{"compound": "NbAu2", "space_group": "Immm", "method": "DFT (PBEsol)", "density of states within about 0.2 eV of the Fermi level [states/eV per atom]": 0.569, "mean Fermi velocity [10⁵ m/s]": 3.843, "shear modulus (Hill average) [GPa]": 64.66, "Young's modulus (Hill average) [GPa]": 175.3, "Drude plasma energy (mean over directions) [eV]": 4.441, "resistivity times mean free path, ρλ (mean over directions) [10⁻¹⁶ Ω m²]": 15.15}
{"compound": "BaPdHgGa", "space_group": "R3m", "method": "PET-MAD-S 1.6 (machine-learned potential)", "elastic constant C44 [GPa]": 21.28, "Poisson's ratio (Hill average)": 0.349, "longitudinal speed of sound in a polycrystal [km/s]": 3.002, "transverse speed of sound in a polycrystal [km/s]": 1.444, "elastic Debye temperature [K]": 163.5}
{"compound": "RbMgBiCl6", "space_group": "P312", "method": "r2SCAN+rVV10", "electron effective mass [m_e]": 1.31}
{"compound": "AgSbSn", "space_group": "Pmc21", "method": "r2SCAN meta-GGA", "density [g/cm³]": 7.795, "mean distance to the nearest neighbour [Å]": 2.994, "lattice constant a [Å]": 3.145, "lattice constant b [Å]": 6.901, "lattice constant c [Å]": 6.838, "mean distance from the Sb site to its 7 nearest neighbours [Å]": 3.076}
{"compound": "CuAl4InO8", "space_group": "R3m", "system": "on the lattice of CuAl4GaO8", "method": "HSEsol", "theoretical band gap [eV]": 2.5}
{"compound": "Hf3ZrGa2C2", "space_group": "P3m1", "method": "MS-B86bl", "remark": "doubtful: it includes the strain energy of another functional's geometry", "formation energy [eV/atom]": -0.8}
{"compound": "ScZr3", "space_group": "P4/mmm", "system": "on the lattice of YZr3", "method": "r2SCAN meta-GGA", "mean distance to the nearest neighbour [Å]": 3.197, "mean distance from the Sc site to its 12 nearest neighbours [Å]": 3.388}
{"compound": "Ge2SiN4", "space_group": "R3m", "method": "DFT (PBEsol)", "remark": "doubtful", "lattice thermal conductivity along the c axis at 300 K [W/(m K)]": 42.50}
{"compound": "phosphonium bromide (PH4Br)", "space_group": "P4/nmm", "method": "HSE06+D3", "theoretical band gap [eV]": 5.3}
{"compound": "Ga3AlNAs3", "space_group": "Pm", "system": "+1% biaxial strain in the (001) plane", "method": "MACE-MPA-0+D3(BJ) (machine-learned potential)", "remark": "without LO-TO splitting", "highest zone-center phonon [cm-1]": 433}
{"compound": "ZrAgSi", "space_group": "P-6m2", "method": "DFT-LDA", "density of states within about 0.2 eV of the Fermi level [states/eV per atom]": 0.522, "mean Fermi velocity [10⁵ m/s]": 2.736}
{"compound": "Pt4AuCu", "space_group": "P4/mmm", "method": "PET-MAD-S 1.6 (machine-learned potential)", "volume [Å³/atom]": 15}